First-principles data

O vacancy in the interfacial region between Al₂O₃ and the In-terminated InP(001) substrate, 4.6 Å into the amorphous Al2O3 from interface 1, the upper cation-terminated (001) face of InP against Al2O3, at a site bonded to 3 Al
functional: HSE06
remark: one site in one model; a charge may be bound only by the small cell; this method missed its lab check
isotropic Al-27 hyperfine coupling of the atom with the most spin (charge state +1): 1125.3 MHz